Simulation summary

compound	symmetry	case	functional	remark	result
cubic IrAl	Pm-3m	jump of one host Ir atom into a neighboring Ir vacancy, 2.99 Å hop along (1, 0, 0) in fractional coordinates	RPBE	not checked against measurements	migration energy Em 4.47 eV
Nb	Im-3m	jump of one solute Ir atom into a neighboring Nb vacancy, 2.86 Å jump with fractional vector 0.5, 0.5, 0.5	r2SCAN	not checked against measurements	migration energy Em 1.59 eV
cubic elemental silver (Ag)	Fm-3m	jump of one solute Zn atom into a neighboring Ag vacancy, 2.9 Å hop along (0, 0.5, 0.5) in fractional coordinates	r2SCAN	not checked against measurements	migration energy Em 0.36 eV
hexagonal ruthenium metal (Ru)	P6₃/mmc	jump of one solute Al atom into a neighboring Ru vacancy, 2.64 Å hop along (0.33, 0.67, 0.5) in fractional coordinates	r2SCAN	not checked against measurements	migration energy Em 0.87 eV
Cu	Fm-3m	jump of one solute Ti atom into a neighboring Cu vacancy, 2.53 Å jump with fractional vector 0, 0.5, 0.5	RPBE	not checked against measurements	migration energy Em 0.41 eV
monoclinic CuAl	C2/m	jump of one host Al atom into a neighboring Al vacancy, 2.87 Å hop from the 2d Al sublattice to the 4i Al site that has Cu as its closest atom at 2.43 Å, along (0.16, -0.5, -0.04) in crystal coordinates, cell setting with β = 125°	RPBE	not checked against measurements	migration energy Em 0.27 eV; saddle-point energy relative to the final state of the forward jump 0.65 eV
cubic iridium (Ir)	Fm-3m	jump of one solute V atom into a neighboring Ir vacancy, 2.72 Å hop along (0, 0.5, 0.5) in fractional coordinates	r2SCAN	not checked against measurements; not relaxed in its magnetic state	migration energy Em 2.01 eV
Rh	Fm-3m	jump of one host Rh atom into a neighboring Rh vacancy, 2.69 Å jump with fractional vector 0, 0.5, 0.5	PBEsol	not checked against measurements	migration energy Em 1.96 eV
cubic molybdenum (Mo)	Im-3m	jump of one host Mo atom into a neighboring Mo vacancy, 2.73 Å hop along (0.5, 0.5, 0.5) in fractional coordinates	PBEsol	not checked against measurements	migration energy Em 1.31 eV
cubic platinum dialuminide (PtAl₂)	Fm-3m	jump of one host Pt atom into a neighboring Pt vacancy, 4.18 Å hop along (0, 0.5, 0.5) in fractional coordinates	RPBE	not checked against measurements; the jump passes through an intermediate minimum	migration energy Em 2.63 eV
Al	Fm-3m	jump of one solute Ru atom into a neighboring Al vacancy, 2.83 Å jump with fractional vector 0, 0.5, 0.5	PBEsol	not checked against measurements	migration energy Em 1.75 eV
cubic tantalum metal (Ta)	Im-3m	jump of one solute Cr atom into a neighboring Ta vacancy, 2.86 Å hop along (0.5, 0.5, 0.5) in fractional coordinates	RPBE	not checked against measurements	migration energy Em 0.71 eV
cubic gold (Au)	Fm-3m	jump of one solute Ti atom into a neighboring Au vacancy, 2.92 Å hop along (0, 0.5, 0.5) in fractional coordinates	RPBE	not checked against measurements; sensitive to the k-points; not relaxed in its magnetic state	migration energy Em 0.84 eV